Crystal & System & Theory & Remark & Change in the ferromagnetic slab's spin moment on coating [μB per molecule] \\
\hline
pristine Co(0001) & ordered monolayer of the carboxylic acid C7HF5O2 (R-COOH → RCOO* + ½ H2, R = pentafluorophenyl), 3.17 molecules/nm², 2 per cell & optB88-vdW on rev-vdW-DF2 geometries & not checked against measurements; uncertain by about 0.2 μB & -0.1 \\
pristine Ni(111) & ordered monolayer of the alkyne C10H18 (R-C≡CH → RCC* + ½ H2, R = octyl), 5.5 molecules/nm², 2 per cell & optB88-vdW on rev-vdW-DF2 geometries & not checked against measurements; uncertain by about 0.2 μB & -1.2 \\